{"compound": "La8InAl7O24", "space_group": "Pm-3m, #221", "method": "DFT (r2SCAN)", "bulk-to-shear modulus ratio": 1.57, "longitudinal wave speed cL [km s⁻¹]": 7.54, "vt [km s⁻¹]": 4.42, "mean sound speed [km s⁻¹]": 4.90, "Debye temperature [K]": 651, "κ_min [W/m-K]": 1.8}
{"compound": "C16H12N2O5Zn", "space_group": "P21, #4", "method": "r2SCAN+rVV10", "bulk-to-shear modulus ratio": 2.67, "longitudinal wave speed cL [km s⁻¹]": 3.45, "vt [km s⁻¹]": 1.72, "mean sound speed [km s⁻¹]": 1.93, "Debye temperature [K]": 270, "κ_min [W/m-K]": 0.84}